Calculated properties

chalcopyrite zinc tin arsenide(100)
functional: r2SCAN meta-GGA
surface energy γ: 0.71 J/m^2

monoclinic K₂NaAlO₃(201̄) (space group C2/m)
functional: r2SCAN meta-GGA
remark: perhaps lowered by a distortion
surface energy γ: 0.62 J/m^2

hexagonal CaPt₂Si(112̄2) (space group P6₂22)
functional: r2SCAN meta-GGA
surface energy γ: 1.35 J/m^2

tetragonal indium arsenate (InAsO₄) (space group I4₁/a), (213)-oriented surface
functional: r2SCAN meta-GGA
surface energy γ: 0.84 J/m^2

orthorhombic Cs₃AuSn₄(110) (space group Pmmn)
functional: r2SCAN meta-GGA
surface energy γ: 0.18 J/m^2

tetragonal Sc₂CoZn(102) (space group P4/mmm)
functional: r2SCAN meta-GGA
surface energy γ: 1.56 J/m^2

HoNiGe (space group Pnma), (201) surface, no spin
functional: r2SCAN meta-GGA
surface energy γ: 1.50 J/m^2

chalcopyrite BeGeP₂(102)
functional: r2SCAN meta-GGA
surface energy γ: 1.18 J/m^2